Computed values

rhombohedral HfWMoC<sub>2</sub> [R3m] by GGA-PBEsol -> density of states within about 0.2 eV of the Fermi energy 0.668 states/eV per atom, unscreened plasma energy averaged over polarisation directions 4.820 eV, Drude ħω_p (ab-plane component) 4.720 eV, c-axis unscreened plasma energy 5.014 eV, ρ × λ (directional average) 8.963 10⁻¹⁶ Ω m², ρλ figure of merit for basal-plane transport 9.116 10⁻¹⁶ Ω m²
tetragonal IrAl<sub>2</sub> [P4/mmm] by r2SCAN meta-GGA -> density of states within about 0.2 eV of the Fermi energy 0.271 states/eV per atom, average band velocity magnitude at E<sub>F</sub> 9.724 10⁵ m/s, unscreened plasma energy averaged over polarisation directions 6.865 eV, Drude ħω_p (ab-plane component) 7.410 eV, c-axis unscreened plasma energy 5.617 eV, ρ × λ (directional average) 11.99 10⁻¹⁶ Ω m²
fcc technetium by r2SCAN meta-GGA -> density of states within about 0.2 eV of the Fermi energy 1.036 states/eV per atom, average band velocity magnitude at E<sub>F</sub> 7.123 10⁵ m/s, modulus of rigidity (Hill average) 145.6 GPa, VRH Young's modulus 378.9 GPa, C<sub>11</sub> 459.9 GPa, C<sub>12</sub> 246.4 GPa [experiment: Tc (hcp, P63/mmc): shear modulus 122 GPa (polycrystal, 298 K), Young's modulus 322 GPa]
full-Heusler TiNi<sub>2</sub>Sn, 6 GPa by DFT-LDA -> density of states within about 0.2 eV of the Fermi energy 0.604 states/eV per atom, average band velocity magnitude at E<sub>F</sub> 3.260 10⁵ m/s
γ′-TaCo<sub>3</sub> by r2SCAN meta-GGA -> density of states within about 0.2 eV of the Fermi energy 0.686 states/eV per atom, average band velocity magnitude at E<sub>F</sub> 3.022 10⁵ m/s, unscreened plasma energy averaged over polarisation directions 4.404 eV, ρ × λ (directional average) 10.93 10⁻¹⁶ Ω m²
fluorite-type niobium dihydride, +2.4% [001] uniaxial strain by GGA-PBE -> density of states within about 0.2 eV of the Fermi energy 0.334 states/eV per atom, average band velocity magnitude at E<sub>F</sub> 5.396 10⁵ m/s
cubic Ta<sub>3</sub>AlC [Pm-3m] by rev-vdW-DF2 -> density of states within about 0.2 eV of the Fermi energy 1.362 states/eV per atom, modulus of rigidity (Hill average) 7.09 GPa, VRH Young's modulus 21.04 GPa, C<sub>11</sub> 227.8 GPa, C<sub>12</sub> 206.1 GPa, C<sub>44</sub> 5.29 GPa
cubic Nb<sub>3</sub>Ga [Pm-3n], lattice parameters set to Mo<sub>3</sub>Ga values by r²SCAN+SOC -> density of states within about 0.2 eV of the Fermi energy 1.101 states/eV per atom
tetragonal NbRuPtIr [P4mm] by r2SCAN meta-GGA -> density of states within about 0.2 eV of the Fermi energy 0.663 states/eV per atom, average band velocity magnitude at E<sub>F</sub> 4.357 10⁵ m/s
tetragonal Ta<sub>3</sub>Ru<sub>2</sub>Al [P4/mmm] by r2SCAN meta-GGA -> density of states within about 0.2 eV of the Fermi energy 0.596 states/eV per atom, unscreened plasma energy averaged over polarisation directions 3.888 eV, Drude ħω_p (ab-plane component) 4.554 eV, c-axis unscreened plasma energy 1.964 eV, ρ × λ (directional average) 14.50 10⁻¹⁶ Ω m², ρλ figure of merit for basal-plane transport 10.64 10⁻¹⁶ Ω m²
rocksalt indium(II) telluride, biaxially strained by -3% in the (111) plane by r2SCAN meta-GGA -> density of states within about 0.2 eV of the Fermi energy 0.445 states/eV per atom, average band velocity magnitude at E<sub>F</sub> 9.953 10⁵ m/s, mean biaxial stress (tension positive) -2.244 GPa
B2 PdCu by r2SCAN meta-GGA (remark: doubtful) -> density of states within about 0.2 eV of the Fermi energy 0.573 states/eV per atom
gray tin (elemental tin), 4 GPa by LDA+SOC -> density of states within about 0.2 eV of the Fermi energy 0.056 states/eV per atom
cubic lutetium dihydride by GGA-PBEsol -> density of states within about 0.2 eV of the Fermi energy 0.191 states/eV per atom, average band velocity magnitude at E<sub>F</sub> 7.207 10⁵ m/s, unscreened plasma energy averaged over polarisation directions 5.134 eV, ρ × λ (directional average) 13.74 10⁻¹⁶ Ω m²
tetragonal Ga<sub>3</sub>PN<sub>2</sub> [I-4m2] by DFT-LDA (remark: doubtful) -> density of states within about 0.2 eV of the Fermi energy 0.018 states/eV per atom
cubic LuRu<sub>2</sub>Sn [Fm-3m] by GGA-PBEsol -> density of states within about 0.2 eV of the Fermi energy 1.149 states/eV per atom, average band velocity magnitude at E<sub>F</sub> 2.704 10⁵ m/s, modulus of rigidity (Hill average) 75.47 GPa, VRH Young's modulus 198.1 GPa, C<sub>11</sub> 264.5 GPa, C<sub>12</sub> 131.3 GPa